According to hybrid DFT (HSE06), LaNiZnGa₂ (I-4m2) has a formation energy of -0.5 eV/atom.